Simulation summary

At the r2SCAN+D3(BJ) level, AlSbO4 [P21] (at 1.5 GPa) (remark: doubtful: it includes the strain energy of another functional's geometry) shows an enthalpy relative to the P3121 structure of 72.39 meV/atom.